Computed values

formula & space group & case & method & bulk modulus B [GPa] \\
\hline
Ti$_5$Ir$_3$Ga$_2$ & P3m1 & - & PET-OMat-S (machine-learned potential) & 144 \\
Rb2NbVS4 & P-6m2 & - & SevenNet-0 (machine-learned potential) & 60 \\
Ba$_2$CaUO$_6$ & Fm$\bar{3}$m & - & MACE-MPA-0 (machine-learned potential) & 97 \\
Pt$_3$Cu$_2$Al & Cmmm & - & SevenNet-0 (machine-learned potential) & 187 \\
Ti$_4$IrRh$_3$As$_4$ & P$\bar{4}$3m & on the lattice of Hf4IrRh3As4 & DFT (PBEsol) & 111 \\
WTiSi2C4 & P3m1 & P3m1 order with 30% unlike pairs & PET-OMAD-S (machine-learned potential) & 203 \\
Sr2CaSnO & P4/mmm & - & DFT (PBEsol) & 52 \\
MgCuGaTe3 & Cm & on the lattice of MgCuInTe3 & r2SCAN meta-GGA & 34 \\
Mo$_3$Zn & Pm$\bar{3}$n & - & DFT (PBEsol) & 245 \\
Ti$_6$CO$_2$ & P$\bar{3}$1m & - & PET-MAD-S 1.6 (machine-learned potential) & 179 \\
TiRu$_2$Ga & Fm$\bar{3}$m & on the lattice of TiCo2Ga & PET-OMat-S (machine-learned potential) & 379 \\
AuSi$_4$P$_2$ & C2/m & - & SevenNet-0 (machine-learned potential) & 117 \\